bare Si(100), with buckled dimers (p(2×2)) versus methylated amorphous SiO2 (a model of SiOCH), with 2.8 Si-CH3 and 1.4 OH per nm², initial uptake of GeH4 with no inhibitor, precursor at 10 Pa by transition-state theory on rev-vdW-DF2//r2SCAN+rVV10 (no better than guessing on published processes) (remark: this method missed its lab check on sticking probabilities; first steps on ideal surfaces, not a film's selectivity; one patch of a glass that a learned potential made; the slab may have a lower form; this approach missed its lab check on selectivity; uptake on bare Si may be too low) → log10[r$_{uptake}$(bare Si)/r$_{uptake}$(SiOCH)] at 400 °C 12.3, log10[r$_{uptake}$(bare Si)/r$_{uptake}$(SiOCH)] at 500 °C 10.6, log10[r$_{uptake}$(bare Si)/r$_{uptake}$(SiOCH)] at 600 °C 8.5